Computed values

With r²SCAN+rVV10, we obtain for an unsupported 2-cation-layer Hf$_{0.5}$Zr$_{0.5}$O$_{2}$ (010) slab cleaved from the centrosymmetric orthorhombic Pbcn phase (indexed on a 4.9 × 5.7 × 5.2 Å cell, Hf and Zr in alternate planes, bare) (remark: not checked against measurements; it may have no barrier to the lower form; only metastable) a mean bond distance from O to its 2 nearest-neighbor cations at the surface where the vacuum level is lower of 1.99 Å, a mean Bader (AIM) charge per O atom bonded to 2 cations at the face whose vacuum level lies lower of -1.26 e, a mean bond distance from O to its 3 nearest-neighbor cations at the surface where the vacuum level is lower of 2.08 Å and a mean Bader (AIM) charge per O atom bonded to 3 cations at the face whose vacuum level lies lower of -1.29 e.

With r²SCAN+rVV10, we obtain for an m-ZrO$_{2}$ (011) slab in vacuum (P21/c, 3 cation layers) (bare) (remark: not checked against measurements) an average bond length of 2-fold coordinated O at the surface with the higher vacuum level of 1.99 Å, an average net Bader charge of O with 2 cation neighbors at the face with the higher E$_{vac}$ of -1.24 e, an average bond length of 3-fold coordinated O at the surface with the higher vacuum level of 2.13 Å and an average net Bader charge of O with 3 cation neighbors at the face with the higher E$_{vac}$ of -1.33 e.

With r²SCAN+rVV10, we obtain for an unsupported (101) nanosheet comprising 8 cationic layers of orthorhombic Pca21-HfO$_{2}$ (polar axis c, at +1.5% biaxial strain, bare) (remark: not checked against measurements; it may have no barrier to the lower form; only metastable) a mean d(M–O_2c) at the P⁻ surface of 2.01 Å, a mean Bader charge q$_{B}$ of oxygen with 2 cation neighbours at the negatively polarised face of -1.27 e, a mean d(M–O_3c) at the P⁻ surface of 2.10 Å and a mean Bader charge q$_{B}$ of oxygen with 3 cation neighbours at the negatively polarised face of -1.30 e.

Calculations on a free-standing (100) film of 3 cation layers cut from β (C2/m) Ga2O3 (indexed on a 12.2 × 3.0 × 5.8 Å cell, bare) with r²SCAN+rVV10 (remark: not checked against measurements) yield an average bond length of 2-fold coordinated O at the surface with the higher vacuum level of 1.77 Å, an average net Bader charge of O with 2 cation neighbors at the face with the higher E$_{vac}$ of -1.24 e, an average bond length of 3-fold coordinated O at the surface with the higher vacuum level of 1.93 Å, an average net Bader charge of O with 3 cation neighbors at the face with the higher E$_{vac}$ of -1.28 e, an average bond length of 4-fold coordinated O at the surface with the higher vacuum level of 2.01 Å and an average net Bader charge of O with 4 cation neighbors at the face with the higher E$_{vac}$ of -1.29 e.

Calculations on a freestanding (100)-oriented brookite (Pbca) TiO$_{2}$ film 6 cation layers thick (indexed on a 9.2 × 5.4 × 5.1 Å cell, with 1 × (O added as a peroxide) on each face per 28 Å² cell) with r²SCAN+rVV10 (remark: not checked against measurements) yield an average bond length d$_{avg}$ of surface O coordinated to 2 metal atoms of 1.83 Å, a ⟨q$_{Bader}$⟩ of surface O_2c of -1.03 e, an average bond length d$_{avg}$ of surface O coordinated to 3 metal atoms of 1.94 Å, a ⟨q$_{Bader}$⟩ of surface O_3c of -1.16 e, a mean bond length of peroxide O bound to 2 cations (at the surface) of 2.02 Å and a mean Bader charge of peroxide O bound to 2 cations (at the surface) of -0.56 e.